Computed values

formula; symmetry; case; method; result
TiNb4MoSn2; P-4m2; -; r²SCAN; "logarithmic mean energy of the phonons that couple in r2SCAN 14.2 meV; London penetration depth without defects in r2SCAN 111 nm; coherence length without defects 3 nm; spread of the superconducting gap over the Fermi surface in r2SCAN 37 %; product of λ and the phonons' mean square energy in r2SCAN 555 meV²"
LiMg6Ga2AlTe9; Cm; gap: HSE06, wavelength: 589, thickness: 500; r²SCAN+rVV10 with independent particles and HSE06's gap, at long wavelengths; "long-wave refractive index by independent particles 2.50; long-wave birefringence by independent particles 0.146"